| formula | system | method | remark | result |
|---|---|---|---|---|
| the aqueous cleavage of the Ga-P bond of Ga(OH)2(H2O)-PH2 (a cluster model of GaP) by OH⁻ | 1 further explicit water, etchant at 1 mol/L, hydrolysis | DLPNO-CCSD(T)/CBS//B3LYP-D4 plus ωB97M-V/SMD solvation | this method missed its lab check; the change with temperature is unreliable; the metal has fewer neighbors than in many solids, so may react far more easily than its film; the metal may hold too few waters; with so few waters the separated reactants lie too high, so the etchant seems too reactive; ωB97M-V's barriers on metals are below measured ones | log10(k_Eyring/s⁻¹) per bond at 80 °C with 1 mol/L etchant -2.8 |
| H₂PO₄⁻-mediated hydrolysis of the Si–O linkage in the SiO₂ model compound Si(OSiH₃)F₂-OSiH₃ under aqueous conditions | microsolvated by 3 extra waters, 1 mol/L etchant, associative route | LC-ωPBE-D3(BJ)/SMD//B3LYP-D4 | this method missed its lab check; the change with temperature is unreliable | log10(k_Eyring/s⁻¹) per bond at 80 °C with 1 mol/L etchant 4.9; log10(k_Eyring/s⁻¹) per bond at 160 °C with 1 mol/L etchant 4.5 |
| aqueous-phase scission of the silicon–oxygen bond in SiF₃-OSiH₃ (a molecular model for SiO₂) by the F⁻ ion | microsolvated by 3 extra waters, 1 mol/L etchant, associative route | PBE0-D3(BJ)/SMD//B3LYP-D4 | this method missed its lab check; the change with temperature is unreliable; rough, as its top isn't a saddle | log10(k_Eyring/s⁻¹) per bond at 80 °C with 1 mol/L etchant 3.8 |
| F⁻-assisted aqueous reaction SiF₃-NHSiH₃ + H2O (Si–N cleavage, silicon nitride cluster model) | microsolvated by 3 extra waters, 1 mol/L etchant, associative route | ωB97M-V/C-PCM//B3LYP-D4 | this method missed its lab check; the change with temperature is unreliable; another path, with a much lower barrier, may be taken instead; ωB97M-V's Si-N barriers are far below those from measured etch rates | log10(k_Eyring/s⁻¹) per bond at 80 °C with 1 mol/L etchant 2.0 |